First-principles data

transition-state theory on HSE06-D3(BJ)//r²SCAN+rVV10 with a CCSD(T) cluster correction gives the etch step (*Si)GeH3 + H2O(g) → *SiH + GeH3(OH)(g) (H2O breaking the last Ge-Si back bond) on H-covered Si(111) with one adatom bound to each topmost Si (simulation box with 1.15 nm² in-plane area) (remark: r2SCAN+rVV10 missed its lab check on barriers) a decadic logarithm of the barrier-crossing frequency per vacant site in s⁻¹ from the gas at 1 Torr and 25 °C of -31.2, a decadic logarithm of the barrier-crossing frequency per vacant site in s⁻¹ from the gas at 1 Torr and 250 °C of -16.9, a decadic logarithm of the barrier-crossing frequency per vacant site in s⁻¹ from the gas at 1 Torr and 600 °C of -9.2 and a common logarithm of the rate coefficient in s⁻¹ for crossing the barrier from the adsorbed state at 25 °C of -24.9.
transition-state theory on HSE06-D3(BJ)//r²SCAN+rVV10 with a CCSD(T) cluster correction predicts that the etch step (*O)SiF3 + CF2(g) → SiF3-CF2-*O (CF2 inserting into the Si-O back bond; once the site has reacted with 2 HF) on low-cristobalite SiO$_2$(101) surface with 4.9 F per 100 Å² (simulation box with 1.63 nm² in-plane area) (remark: r2SCAN+rVV10 missed its lab check on barriers) has a decadic logarithm of the barrier-crossing frequency per vacant site in s⁻¹ from the gas at 1 Torr and 25 °C of -15.9, a decadic logarithm of the barrier-crossing frequency per vacant site in s⁻¹ from the gas at 1 Torr and 250 °C of -8.9, a decadic logarithm of the barrier-crossing frequency per vacant site in s⁻¹ from the gas at 1 Torr and 600 °C of -5.1, a common logarithm of the rate coefficient in s⁻¹ for crossing the barrier from the adsorbed state at 25 °C of -11.5, a common logarithm of the rate coefficient in s⁻¹ for crossing the barrier from the adsorbed state at 250 °C of -2.0 and a common logarithm of the rate coefficient in s⁻¹ for crossing the barrier from the adsorbed state at 600 °C of 3.1.